When N on O's site in amorphous InGaZnO4 (at an O site originally bonded to Ga at 1.86 Å, In at 2.17 Å, Zn at 2.18 Å, Zn at 2.19 Å) is calculated with DD-PBE0 (remark: a learned potential made the glass; not checked against measurements, and a related check on crystals missed; one site in one model), the O vacancy filling energy relative to ½N2 (q = 0 empty, q = -1 filled, E_F at the CBM, negative if exothermic) is -0.18 eV and the O vacancy filling energy relative to ½N2 (q = +2 empty, q = -1 filled, E_F at the CBM, negative if exothermic) is -1.05 eV.